Calculated properties

1. cubic perovskite strontium germanate, temperature: 300, bands: hse06, carriers: electrons, doping: 19: AMSET (r²SCAN's bands fitted to HSE06's, with spin-orbit coupling) mobility of electrons at 300 K by AMSET 365 cm²/(V s), mobility of electrons at 300 K by AMSET along the second-best axis 365 cm²/(V s), share of polar phonons in the pure crystal's scattering of electrons at 300 K 95 %, rate at which polar phonons scatter electrons in the pure crystal at 300 K 22.4 per ps, mobility with 10¹⁹ electrons per cm³ at 300 K by AMSET 277 cm²/(V s), conductivity with 10¹⁹ electrons per cm³ at 300 K by AMSET 444 S/cm